formula & space group & theory & shear modulus (Hill average) [GPa] & Young's modulus (Hill average) [GPa] & elastic constant C11 [GPa] & elastic constant C12 [GPa] & elastic constant C13 [GPa] & elastic constant C33 [GPa] \\
\hline
SiSSe & P3m1 & PET-OMat-S+D3(BJ) (machine-learned potential) & 25.52 & 65.55 & 158.9 & 42.27 & 24.32 & 45.19 \\